We ran PBE0-D3(BJ)//ωB97X-D3(BJ) on the dissociation of GeH3F into GeH2F and H in the gas phase (remark: not checked against measurements) and found that its bond dissociation energy at 0 K is 3.44 eV. When a single Mo adatom on Cu(111) with Mg in a quarter of its top layer is calculated with DFT (PBEsol) (remark: not checked against measurements; the added element's arrangement is assumed), the hopping diffusion barrier in the easiest direction is 0.736 eV and the barrier for exchange with a surface atom is 0.930 eV. We ran LAK on r2SCAN geometries on a Ga atom (bonded to 4 O; 3.57 Å from the defect) at interstitial H (charge -1; as a hydroxyl; nearest metals Zn at 2.4 Å, Zn at 2.5 Å, In at 2.6 Å, In at 2.6 Å and In at 2.7 Å) in amorphous phase of In-Ga-Zn-O with 2:1:3 cation stoichiometry (remark: such values missed their lab check; a learned potential made the glass; metals trap two of the electrons, and in HSE06 such forms are almost never as stable as charge +1; includes a lasting rearrangement of the glass; the sign means little, as η is near 1) and found that its quadrupole coupling C_Q of ⁷¹Ga is 16.8 MHz. We ran rev-vdW-DF2 on gaseous V2F6O2, the dimer of VOF3 (from the crystal with space group P21/c, 4 formula units per primitive cell) and found that its dipole moment is 0.00 D and its lowest harmonic wavenumber is 41 cm-1. When a Zr atom (bonded to 6 O at 1.91 to 2.22 Å; 1.7 Å into the monoclinic ZrO2 from the interface) in a stack of monoclinic ZrO2(001) slab supported on non-crystalline SiO2 is calculated with HSE06 ΔSCF (remark: atoms' shifts narrowly missed their lab check; one small model of the interface), the core-level Zr 3d binding-energy shift (relative to the mean line inside the monoclinic ZrO2) is -0.30 eV. We ran harmonic transition-state theory on rev-vdW-DF2 on O2_ad → 2 O_ad on Ru(10-15) with a preadsorbed O layer of 8.9 atoms nm⁻² (surface cell area 1.35 nm²) (remark: this method missed its lab check on clean surfaces' barriers; the layer rearranges into a higher form than its reference, and a lower one may exist; the search may have missed a lower arrangement of the layer; any barrier to entering the layer is left out) and found that its log10 of the reaction probability per collision from the gas (300 °C, if the layer doesn't block it) is 0.0. We ran LAK on r2SCAN geometries on an O atom (bonded to 1 In, 1 Ga and 2 Zn; 2.84 Å from the defect) at an O vacancy (charge 0; the missing O was bonded to 3 In and 1 Ga; nearest metals In at 2.2 Å, Ga at 2.2 Å, In at 2.4 Å, In at 2.8 Å and In at 3.0 Å) in low-density a-InGaZnO4 (ρ = 5.53 g/cm³) (remark: such values missed their lab check; a learned potential made the glass) and found that its quadrupole coupling C_Q of ¹⁷O is 2.23 MHz. We ran optB88-vdW//rev-vdW-DF2 on the reaction Ti(CH3CH(CH3)O)(NH3)* → Ti(CH3CH(CH3)O)(NH2)* + H* on N/Ti-terminated TiN(100) (remark: this method puts whole depositions too far uphill) and found that its reaction energy (each species adsorbed separately) is -0.96 eV. When Si_N in 2H-AlN (charge -1, atom: Si with 4 Al at 2.19 to 2.23 Å, part of the defect) is calculated with r2SCAN meta-GGA, the Bader charge of Si (ground state) is -2.66 e. When H on N's site in Ta3N5 [Cmcm] (on the 8f site with 3 Ta neighbours at a mean 2.01 Å) is calculated with HSE06 hybrid DFT (remark: a further charge may be stable), the highest stable charge is 2 e and the lowest stable charge is 0.00 e. When Y_Si in zinc-blende Ge0.5Si0.5 (ordered model, q = +1, Y relaxed off-site, without phonon–carrier scattering) is calculated with HSE06 (partly with r2SCAN force constants) + T-matrix and Boltzmann transport (remark: the same calculation in r2SCAN missed its lab check on dopants that give free carriers; rough, as it's largely extrapolated to long waves; rough, as its electronic state depends on the k-points; the real, disordered material conducts heat much less well), the lattice thermal conductivity at 300 K (1e21 defects/cm³) is 10.2 W/(m K). We ran PBE0-D3(BJ) on gaseous W(NtBu)2(OMe)2 and found that its W-N distance (centre to ligand) is 1.748 Å, its W-O distance (centre to ligand) is 1.887 Å, its intrinsic atomic orbital charge on the central W is 1.64 e and its Bader charge on the central W is 2.70 e. We ran PBE0-D3(BJ)/SMD//B3LYP-D4 on the Si-O bond-breaking step in wet etching of low-k SiCOH (modeled by the Si(CH3)3-OSiH3 cluster) by H3PO4 in water (extra explicit H2O: 3, etchant: 1 mol/L, pathway: direct, no adduct) (remark: this method missed its lab check) and found that its Gibbs energy barrier at 25 °C (largest rise from the reactants or any minimum reached first) is 105.0 kJ/mol and its log10 of the Eyring rate per bond in s⁻¹ (25 °C, 1 mol/L of etchant) is -5.6. When an O atom (of a hydroxyl; neighbours Ga at 1.92 Å (which has 5 O), Zn at 2.00 Å (4 O); H at 0.995 Å; 1.0 Å from the defect) at interstitial H (charge +1; as a hydroxyl; nearest metals Ga at 2.3 Å, Zn at 2.5 Å, Zn at 2.9 Å, In at 3.0 Å and In at 3.1 Å) in amorphous In-Ga-Zn oxide (In:Ga:Zn = 2:2:1) (1 eV broadening, energy scale calibrated to ZnO's measured peak) is calculated with r2SCAN with half a core hole (remark: such values missed their lab check; a learned potential made the glass), the onset of the O K-edge absorption (where the cross-section reaches 0.25 Mb) is 534.28 eV, the centroid of the O K-edge absorption (over 528 to 548 eV) is 539.99 eV, the peak energy of the O K-edge absorption (1st of 2 peaks) is 537.9 eV and the peak energy of the O K-edge absorption (2nd of 2 peaks) is 540.4 eV. We ran transition-state theory with Eckart tunneling on CCSD(T)//ωB97X-D3(BJ) on the gas-phase formation of Nb(NH2NH)F4 and HF from NbF5 and N2H4 by protonolysis (remark: the same calculation in ωB97M-V missed its lab check on rates; the pair may be trapped as a complex; its basis overbinds saddles with such heavy atoms, so the barrier is probably too low) and found that its log10 of the rate constant in cm³ molecule⁻¹ s⁻¹ (100 °C, high-pressure limit) is -16.8, its log10 of the rate constant in cm³ molecule⁻¹ s⁻¹ (200 °C, high-pressure limit) is -16.3, its log10 of the rate constant in cm³ molecule⁻¹ s⁻¹ (300 °C, high-pressure limit) is -16.0 and its log10 of the rate constant in cm³ molecule⁻¹ s⁻¹ (400 °C, high-pressure limit) is -15.7. We ran r2SCAN-D4/SMD//B3LYP-D4 with no outer waters on the aqueous conversion of [Sn(C2H3N3)(OH)(H2O)2]⁺ (distorted seesaw, singlet, ligand bound by 1 ring N, protonated at ring N) to [Sn(C2H3N3)(OH)(H2O)]⁺ (trigonal pyramidal, singlet, ligand bound by 1 ring N, protonated at ring N) (balanced by liquid water; ligand, in any protonation state: 1,2,4-triazole) (remark: not checked against measurements) and found that its standard Gibbs energy change at 25 °C is -2.9 kJ/mol.